DFT results

Experiment gives CdSe (P63mc) an electron mass of 0.13 m_e (mean value). We ran DFT-PBE on wurtzite CdSe and found that its CBM effective mass is 0.06 m_e.
When BaCa2Ti3O9 (Cmmm) (on the lattice of BaSr2Ti3O9) is calculated with revPBE, the CBM effective mass is 0.60 m_e.
We ran MACE-MPA-0 (machine-learned potential) on Mo2CeCSi2 (P4/mmm, no. 123) (+0.5% biaxial strain in the (110) plane) and found that its strain energy E_s is 0.728 meV per atom and its average in-plane stress (tensile positive) is 1.442 GPa.
We ran PBE0@PBE on Zn2SO4 (P2/c, no. 13) (-1.5% biaxial strain in the (001) plane) and found that its computed E_gap is 4.3 eV.
When Zn3Mg2O5 (Cm, no. 8) (+1.5% uniaxial strain along [100], other dimensions held) is calculated with SevenNet-l3i5 (machine-learned potential), the strain energy E_s is 1.810 meV per atom and the uniaxial stress σ (positive in tension) is 3.104 GPa.
We ran PBEsol+D3(BJ) on In3GaN4 (Pm) (+1% biaxial strain in the (001) plane) (remark: doubtful: the gap is so narrow that the bands may be crossed or inverted) and found that its computed direct band gap is 0.067 eV.
We ran DFT-r2SCAN on MnZr3O8 (Fmm2, no. 42) and found that its largest on-site spin moment is 2.930 Bohr magnetons.
When NiAs3O9 (Cc, no. 9) is calculated with PBE+U, the largest on-site spin moment is 2.200 Bohr magnetons.